Relaxed structures from a DFT study of Y on Al's site next to interstitial N in AlN (P63mc)

They can include metastable forms, forms that only their symmetry keeps from distorting, and reference structures, such as a clean host or a free molecule. Many lattices were held, and may come from another functional. Learned potentials proposed many of the starting structures, and made any amorphous part.

A supercell with the defect (79 Al, 81 N and 1 Y atoms, net moment 1 μB), relaxed in HSE06:
161
Lattice="-12.4285 0 0 6.2142 -5.3817 9.9579 -1.5536 13.4542 0" pbc="T T T"
Al -6.213 1.788 0.004
Al -3.102 1.785 0.011
Al -10.877 4.489 0.006
Al -7.775 4.461 0.001
Al -4.648 4.459 0.002
Al -1.555 4.483 0.009
Al -12.43 7.173 0.004
Al -3.108 7.171 0.006
Al -1.548 9.86 0.001
Al -6.216 12.556 0
Al -3.101 12.565 0.008
N -6.21 6.854 1.807
N -8.032 10.027 1.803
N -4.455 9.988 1.837
N -10.881 -0.883 1.889
N -4.662 -0.914 1.907
N -1.512 -0.853 1.895
N -7.819 -0.833 1.886
N -9.351 1.796 1.885
N -6.212 1.774 1.901
N -3.093 1.766 1.907
N 0.01 1.815 1.895
N -7.796 4.403 1.898
N -4.625 4.397 1.892
N -10.88 4.497 1.904
N -1.552 4.481 1.909
N -9.307 7.181 1.907
N -3.116 7.173 1.914
N -0.001 7.171 1.907
N -10.937 9.879 1.89
N -1.514 9.874 1.888
Y -6.261 8.939 2.389
Al -10.885 0.9 2.488
Al -7.795 0.932 2.481
Al -4.656 0.887 2.494
Al -1.525 0.913 2.496
Al -3.08 3.547 2.499
Al -9.354 3.566 2.489
Al -6.208 3.561 2.483
Al 0.004 3.598 2.496
Al -7.791 6.176 2.471
Al -4.628 6.169 2.486
Al -10.875 6.282 2.496
Al -1.554 6.273 2.502
Al -9.408 8.999 2.47
Al -3.039 8.988 2.498
Al -0.01 8.965 2.493
Al -10.89 11.676 2.476
Al -7.839 11.74 2.485
Al -4.601 11.717 2.497
Al -1.541 11.664 2.482
N -9.327 -1.783 4.387
N 0.028 -1.786 4.386
N -6.297 -1.652 4.382
N -3.027 -1.716 4.388
N -4.654 0.892 4.392
N -1.515 0.918 4.398
N 1.548 0.906 4.396
N -7.797 0.952 4.382
N -3.065 3.538 4.398
N -9.35 3.589 4.392
N -6.212 3.569 4.389
N 0.008 3.601 4.399
N -4.583 6.13 4.381
N -7.782 6.231 4.379
N -1.548 6.275 4.402
N 1.562 6.286 4.397
N -9.353 8.98 4.379
N -3.007 8.996 4.387
N 0.015 8.965 4.388
N -5.671 8.505 4.557
N -6.336 9.671 4.55
Al -4.649 -0.916 4.97
Al -1.5 -0.863 4.983
Al 1.556 -0.886 4.979
Al -7.822 -0.813 4.986
Al -9.342 1.81 4.983
Al -6.214 1.777 4.976
Al -3.089 1.759 4.979
Al 0.012 1.818 4.999
Al -7.787 4.434 4.975
Al -4.617 4.388 4.983
Al -1.546 4.481 4.993
Al 1.545 4.497 4.995
Al -6.161 6.85 5.046
Al -9.311 7.18 4.978
Al -3.119 7.189 4.966
Al 0.001 7.178 4.976
Al -4.523 9.947 5.042
Al -1.504 9.882 4.989
Al 1.523 9.877 4.981
Al -8.01 10.075 5.048
N -6.257 -3.569 6.907
N -3.08 -3.572 6.918
N 0.015 -3.584 6.888
N 3.105 -3.587 6.878
N -7.78 -0.883 6.886
N -4.661 -0.906 6.877
N -1.537 -0.898 6.882
N 1.558 -0.901 6.876
N -6.216 1.782 6.877
N -3.107 1.776 6.874
N 0.005 1.804 6.911
N 3.106 1.794 6.876
N -7.771 4.472 6.871
N -4.66 4.462 6.878
N -1.549 4.479 6.906
N 1.545 4.484 6.906
N -6.223 7.123 6.907
N -9.317 7.177 6.875
N -3.119 7.18 6.87
N 0.002 7.183 6.871
Al -1.558 6.295 7.447
Al -6.215 8.967 7.427
Al -6.219 -1.771 7.49
Al -3.102 -1.782 7.478
Al 0.008 -1.794 7.476
Al 3.108 -1.795 7.475
Al -7.772 0.904 7.481
Al -4.662 0.888 7.465
Al -1.557 0.888 7.463
Al 1.566 0.888 7.462
Al -6.217 3.574 7.466
Al -3.112 3.567 7.46
Al -0.001 3.59 7.523
Al 3.108 3.579 7.466
Al -7.786 6.259 7.487
Al -4.646 6.259 7.483
Al 1.551 6.291 7.461
Al -3.094 8.97 7.478
Al 0.003 8.97 7.478
Al 3.091 8.964 7.49
N -4.669 -4.489 9.338
N -1.579 0.871 9.348
N 1.582 0.868 9.347
N -3.137 3.572 9.344
N -1.561 6.314 9.336
N 1.556 6.303 9.349
N -1.555 -4.475 9.37
N 1.558 -4.485 9.375
N 4.661 -4.484 9.375
N -6.215 -1.785 9.379
N -3.118 -1.791 9.371
N 0.002 -1.799 9.374
N 3.119 -1.808 9.369
N -4.666 0.896 9.369
N 4.66 0.895 9.379
N -6.221 3.579 9.359
N 3.122 3.574 9.351
N -7.776 6.27 9.374
N -4.66 6.274 9.372
N -0.009 3.581 9.484
Al -3.121 -3.589 9.94
Al 0.003 1.696 9.917
Al -1.633 4.533 9.913
Al 1.612 4.521 9.936
Al -6.219 7.178 9.947
Al -6.211 -3.585 9.95
Al -3.11 1.788 9.951
Al -4.679 4.481 9.953
Al -3.118 7.192 9.957
